Crystal & System & Theory & Remark & In-plane 2D polarization [pC/m] & Effective charge of a metal atom over its polar displacement [e] \\
\hline
SnSiSSe monolayer of the SnS structure type whose top side carries Si and Se and whose bottom side carries Sn and S & structure relaxed starting from a polar configuration & DFT (r2SCAN) & not checked against measurements; the polarization's branch is taken from another method; another form is lower than the polar one & 513 & 4.1 \\